DFT results

r2SCAN+rVV10 gives an A15 PtTi<sub>3</sub>(211) slab a work function of 3.78 eV.